formula & system & method & remark & result \\
\hline
C54 TiSi2(001) roughened by a half-monolayer strip of its own atoms between two straight steps & steps about 12.4 Å apart, 118 Å² surface cell, with a the shortest axis and c the longest & r2SCAN + Boltzmann transport & this method missed its lab check on pure metals; the bare face reconstructs in this cell & diffuseness 1 - p of electron scattering (share of drift momentum lost, 0 if specular) 0.691; added resistivity times thickness per surface of a thick film (averaged over current directions) 11.35 μΩ cm nm; added resistivity times thickness per surface of a thick film (current along [1-10], parallel to the steps) 9.29 μΩ cm nm; added resistivity times thickness per surface of a thick film (current perpendicular to [1-10], across the steps) 13.43 μΩ cm nm \\
Pt-terminated I4/mmm Pt2Si(101) with a flat, clean surface & cut with its top layer 0.82 Å above the next (Si) layer, primitive surface cell & PBEsol + Boltzmann transport & the same calculation in r2SCAN missed its lab check on pure metals & diffuseness 1 - p of electron scattering (share of drift momentum lost, 0 if specular) 0.724; added resistivity times thickness per surface of a thick film (averaged over current directions) 18.84 μΩ cm nm; added resistivity times thickness per surface of a thick film (current along [010]) 17.22 μΩ cm nm; added resistivity times thickness per surface of a thick film (current along [10-1]) 20.53 μΩ cm nm; diffuseness 1 - p of electron scattering (share of drift momentum lost, 0 if specular) (before relaxation) 0.678; added resistivity times thickness per surface of a thick film (if it were fully diffuse) 26.02 μΩ cm nm \\
hydrogen adsorption system on bcc molybdenum (110) with one adsorbed atom per cell & surface unit cell of area 112 Å² & PBEsol + Boltzmann transport & the same calculation in r2SCAN missed its lab check & diffuseness 1 - p of electron scattering (share of drift momentum lost, 0 if specular) 0.185; added resistivity times thickness per surface of a thick film (averaged over current directions) 1.90 μΩ cm nm; added resistivity times thickness per surface of a thick film (current along [001]) 2.05 μΩ cm nm; added resistivity times thickness per surface of a thick film (current along [1-10]) 1.75 μΩ cm nm; diffuse-scattering cross-section per defect 8.6 Å²; rise in resistivity times thickness over the clean surface's, scaled to one defect per nm² 0.89 μΩ cm nm \\
RhAl(110) (CsCl structure type) with a single N atom adsorbed per surface supercell & surface unit cell of area 100 Å² & r2SCAN + Boltzmann transport & this method missed its lab check on pure metals; a wider cell would probably scatter more & diffuseness 1 - p of electron scattering (share of drift momentum lost, 0 if specular) 0.282; added resistivity times thickness per surface of a thick film (averaged over current directions) 7.99 μΩ cm nm; added resistivity times thickness per surface of a thick film (current along [001]) 7.65 μΩ cm nm; added resistivity times thickness per surface of a thick film (current along [1-10]) 8.42 μΩ cm nm; diffuse-scattering cross-section per defect 18.1 Å²; rise in resistivity times thickness over the clean surface's, scaled to one defect per nm² 5.12 μΩ cm nm \\